[r2SCAN] a-GaZnO (Ga:Zn = 1:5), Zn atom (bonded to 4 O; to 5 O without the defect; 2.27 Å from the defect) at an O vacancy holding one H (charge +1; as H on metal; the missing O was bonded to 1 Ga and 3 Zn; nearest metals Ga at 1.7 Å, Zn at 2.0 Å, Zn at 2.3 Å, Zn at 2.4 Å and Zn at 3.4 Å) (remark: not checked against measurements; a learned potential made the glass; without the cell's charged background, about 0.2 eV higher per unit of positive charge; with the core hole its sign may differ): initial-state chemical shift of the Zn 1s binding energy from its mean in the defect-free film = 0.38 eV, Zn 1s binding energy shift without final-state effects, relative to the same atom in the absence of the defect = 0.56 eV
[r2SCAN] amorphous In-Zn oxide (In:Zn = 1:5), Zn atom (neighbours O at 1.88, 2.03 and 2.20 Å; H at 1.56 Å; nearest metal Zn at 2.59 Å; 1.56 Å from the defect) at an O vacancy holding one H (charge -1; as H on metal; the missing O was bonded to 1 In and 3 Zn; nearest metals Zn at 1.6 Å, Zn at 1.9 Å, In at 2.1 Å, Zn at 2.5 Å and Zn at 3.1 Å) (remark: not checked against measurements; a learned potential made the glass; it may ionize in a larger cell; metals trap two of the electrons, and in HSE06 such forms are almost never as stable as charge +1; without the cell's charged background, about 0.2 eV higher per unit of positive charge; with the core hole its sign may differ): initial-state chemical shift of the Zn 1s binding energy from its mean in the defect-free film = 0.71 eV, Zn 1s binding energy shift without final-state effects, relative to the same atom in the absence of the defect = 0.16 eV
[r2SCAN] a-InZnO (In:Zn = 1:2), Zn atom (bonded to 3 O; to 4 O without the defect; 2.21 Å from the defect) at an O vacancy holding two H (charge +2; as one H on metal and a hydroxyl; the missing O was bonded to 1 In and 3 Zn; nearest metals Zn at 1.9 Å, Zn at 2.0 Å, In at 2.2 Å, Zn at 2.2 Å and Zn at 2.8 Å) (remark: not checked against measurements; a learned potential made the glass; without the cell's charged background, about 0.2 eV higher per unit of positive charge; with the core hole its sign may differ): initial-state chemical shift of the Zn 1s binding energy from its mean in the defect-free film = 0.87 eV, Zn 1s binding energy shift without final-state effects, relative to the same atom in the absence of the defect = 0.38 eV
[r2SCAN] a-GaZnO (Ga:Zn = 1:2), Zn atom (bonded to 4 O; 3.60 Å from the defect) at interstitial H (charge +1; as a hydroxyl; nearest metals Zn at 2.4 Å, Ga at 2.4 Å, Zn at 2.5 Å, Zn at 2.7 Å and Ga at 2.9 Å) (remark: not checked against measurements; a learned potential made the glass; without the cell's charged background, about 0.2 eV higher per unit of positive charge; with the core hole its sign may differ): initial-state chemical shift of the Zn 1s binding energy from its mean in the defect-free film = 0.19 eV, Zn 1s binding energy shift without final-state effects, relative to the same atom in the absence of the defect = 0.09 eV